DFT results

## ReMgRa$_{2}$O$_{6}$ in No. 225
DFT-r2SCAN results
site moments (Re): 0.48 μB

## Hf2Al in P63/mmc
DFT-r2SCAN results
states at the Fermi level per eV per atom of its element (Hf 5d): 0.96
states at the Fermi level per eV per atom of its element (Al 3p): 0.21

## hilgardite-1A (Ca$_{2}$B$_{5}$O$_{9}$Cl·H$_{2}$O)
DFT-r2SCAN results
electrons per atom (filled shells, Cl 3p): 5.7
band centre from the valence band top (filled shells, Cl 3p): -1.32 eV

## C$_{4}$H$_{5}$N$_{3}$ in No. 15
DFT-HSE06 results
computed least direct gap: 3.85 eV
computed band gap with spin-orbit coupling: 3.69 eV

## Zn$_{2}$IrMg$_{3}$ in No. 10
DFT-r2SCAN results
colour CIELAB (L*): 87
colour CIELAB (a*): 0.00
colour CIELAB (b*): 5
colour CIELAB (C*): 5

## AuCa$_{2}$P in No. 11
DFT-r2SCAN results
computed least direct gap with spin-orbit coupling: 1.10 eV

## Ba2IrAl in R3m
r²SCAN+rVV10 results
mean Bader basin volume (Ba): 46.0 Å³
mean Bader basin volume (Ir): 39.9 Å³
mean Bader basin volume (Al): 12.9 Å³

## IrCo$_{5}$Mo$_{2}$ in No. 38
DFT-r2SCAN results
log moment slope with log volume: 2.75
hydrostatic bulk modulus: 239 GPa

## InYSr$_{2}$Te$_{5}$ in No. 36
r²SCAN+rVV10 results
formation energy: -1.49 eV per atom

## FeY$_{6}$Br$_{10}$ in No. 2
DFT-HSE06 results
computed band gap: 0.67 eV

## LaTaON2 in P21/c
DFT-r2SCAN results
electrons per atom (filled shells, O 2p): 4.9
band centre from the valence band top (filled shells, O 2p): -3.53 eV
electrons per atom (filled shells, N 2p): 4.1
band centre from the valence band top (filled shells, N 2p): -2.21 eV

## Bi$_{2}$SnBa$_{5}$ in No. 62, Sn-119 Mossbauer data
r²SCAN+rVV10 results
isomer shift against CaSnO3 or SnO2 (Sn): 1.96 mm/s
quadrupole splitting (Sn): -0.72 mm/s
field gradient Vzz (Sn): 7.79 ×10²¹ V/m²
field gradient's asymmetry (Sn): 0.88

## SnCu$_{3}$ in No. 166
DFT-r2SCAN results
mean Bader charge (Cu): -0.11 e
mean Bader charge (Sn): 0.34 e

## NpCl2F2 in P-1
r²SCAN+rVV10 results
energy above hull: 68 meV/atom
cohesive energy: 4.88 eV/atom
density: 5.27 g/cm³
formation energy with spin-orbit coupling: -3.018 eV/atom

## ReMgPb$_{2}$O$_{6}$ in No. 225
DFT-r2SCAN results
states at the Fermi level per eV per atom of its element (Pb 6s): 0.008
states at the Fermi level per eV per atom of its element (Pb 6p): 0.17
states at the Fermi level per eV per atom of its element (Re 5d): 1.76
states at the Fermi level per eV per atom of its element (O 2p): 0.17

## manganese selenogallate in No. 111
r²SCAN+rVV10 results
electrons per atom (filled shells, Mn 3d): 5.3
band centre from the valence band top (filled shells, Mn 3d): -2.86 eV
electrons per atom (filled shells, Ga 4s): 1.0
band centre from the valence band top (filled shells, Ga 4s): -7.47 eV
electrons per atom (filled shells, Ga 4p): 1.7
electrons per atom (filled shells, Se 4p): 4.6